Calculated properties

Within r2SCAN, the (112) surface of MgPt2Sn3 in P-4m2 is found to have a WF of 4.42 eV. AlGaSiS4 in No. 82 was studied in HSE06, where its computed minimum direct energy gap equals 3.02 eV and its computed band gap in the presence of spin-orbit coupling equals 2.98 eV. Within r2SCAN, Pd4LaBaRa2 in No. 6 is found to have a formation energy of -0.56 eV atom⁻¹. Within HSE06, wurtzite BeSe in No. 186 is found to have a computed minimum direct energy gap of 5.01 eV. Experiment gives BeSe (zincblende, F-43m) a smallest direct gap of 5.5 eV (direct gap at zone centre). Within r2SCAN+rVV10, against HSE06's band edges, Rb on Sr's site in Sr2PBr in R-3m is found to have an acceptor charge transition level referenced to the VBM of 0.78 eV, an energy separation between the deepest defect level and the nearest band edge of 0.78 eV, a photon energy at the acceptor emission maximum of 1.12 eV and a classical capture barrier of 0.96 eV. Within r2SCAN+rVV10, Ag2Pt2Ni in No. 166 is found to have a bulk modulus of 181 GPa. Within r2SCAN, the InAuPdHf(331) surface in No. 216 is found to have a γ_surf of 1.38 J m⁻². Within r2SCAN+rVV10, Be5Sb2Te4 in No. 141 is found to have an atomic volume of 23.4 Å^3/atom.